Formula & Symmetry & System & Theory & Remark & E$_{f}$ [eV] \\
\hline
ReMoS$_{4}$ & - & neutral S vacancy ($\mathrm{V_{S}}$) (next to 2 Mo and 1 Re) in a sheet, 36-atom cell, from the pure elements & PET-OMat-S (machine-learned potential) & - & 1.5 \\
M'-type TaYO$_{4}$ & - & neutral Ta interstitial ($\mathrm{Ta_{i}}$), 24-atom cell, from the pure elements & GGA-PBEsol & - & 4.4 \\
TiWCu & P3m1 & neutral Cu-on-W antisite, 27-atom cell, from the pure elements & GGA-PBEsol & doubtful: it includes the strain energy of another functional's geometry & -0.2 \\
orthorhombic NbCu$_{3}$Se$_{2}$S$_{2}$ & Cmm2, No. 35 & neutral Nb vacancy ($\mathrm{V_{Nb}}$), 32-atom cell, from the pure elements & GGA-PBEsol & - & 5.5 \\
monoclinic SiO$_{2}$ & P2$_{1}$, No. 4 & neutral O vacancy ($\mathrm{V_{O}}$) (site 4 of 4), 36-atom cell, O-rich & SevenNet-l3i5 (machine-learned potential) & - & 5.2 \\
Ni2TlS2 & I4/mmm & neutral Tl vacancy, 25-atom cell, from the pure elements & DFT-LDA & doubtful: it includes the strain energy of another functional's geometry & 0.7 \\
trigonal Mo$_{2}$W$_{2}$Se$_{3}$Te$_{5}$ & P3m1, No. 156 & neutral Te vacancy ($\mathrm{V_{Te}}$) (site 5 of 5), 36-atom cell, from the pure elements & PET-OMat-S (machine-learned potential) & doubtful: it includes the strain energy of another functional's geometry & 2.3 \\
Sb4As3Br3 & P-1 & neutral As vacancy (6-fold site), 40-atom cell, from the pure elements & MACE-MPA-0 (machine-learned potential) & doubtful: it includes the strain energy of another functional's geometry & 0.3 \\
cubic In$_{2}$AgNa$_{3}$ & Fd-3m, No. 227 & neutral In interstitial ($\mathrm{In_{i}}$), 24-atom cell, from the pure elements & GGA-PBEsol & - & 0.7 \\
Ca3SnSe4 & Pmmm & neutral F interstitial, 32-atom cell, from the pure elements & r²SCAN & - & -3.1 \\
rhombohedral NbTaLiNaO$_{6}$ & R3, No. 146 & neutral Li-on-Na antisite ($\mathrm{Li_{Na}}$), 40-atom cell, from the pure elements & r²SCAN & doubtful: it includes the strain energy of another functional's geometry & -0.2 \\
trigonal Ge$_{11}$Si & P3m1, No. 156 & neutral Si-on-Ge antisite ($\mathrm{Si_{Ge}}$) (site 7 of 11), 36-atom cell, Ge-rich & PET-OMat-S (machine-learned potential) & - & 0.0 \\